{"formula": "Cr₆SnGe", "sg": "#164", "case": "2 + 2 superlattice", "xc": "SCAN", "electronic density of states near the Fermi level (within about 0.4 eV) [states/eV per atom]": 0.963}
{"formula": "Mg₂CrMoN₄", "sg": "#187", "case": "1 + 1 superlattice", "xc": "SCAN", "electronic density of states near the Fermi level (within about 0.4 eV) [states/eV per atom]": 0.081}